First-principles data

Task: estimate the r²SCAN+rVV10 result for a surface Ti atom (bonded to 5 O, and to N of the adsorbate; 1.6 Å below the adsorbate-free surface's top heavy atom) beside intact adsorbed 1,2,4-triazole on TiO2(001) (anatase, hydroxylated, terminal OH at 4.7 nm⁻²) (coverage 0.78 per nm²) (remark: the real surface's full reconstruction is left out).
Answer: distance from Ti to its nearest bonded O neighbour 1.85 Å, d_max(Ti–O) 2.02 Å and substrate–adsorbate bond distance d(Ti–N) 2.22 Å

Q: What does r²SCAN+rVV10 give for a Ti atom (in C9H21O3Ti; bonded to 3 O, and to 3 O of the surface) of the adsorbed product of the step O-H* + Ti(OiPr)4 → O-Ti(OiPr)3* + iPrOH on amorphous Ta2O5 with a surface OH density of 4.7 nm⁻² (coverage 0.79 per nm²) (remark: one small patch, and a learned potential made the glass; the surface is metastable, as it has a lower form; the product may have lower forms)?
A: The distance from Ti to its nearest bonded O neighbour is 1.82 Å, the d_max(Ti–O) is 1.85 Å, the smallest r(Ti–O) to a substrate atom is 2.13 Å, the max. Ti-O bond length (adsorbate-substrate) is 2.23 Å and the z − z(top heavy atom of the adsorbate-free surface) is -0.5 Å.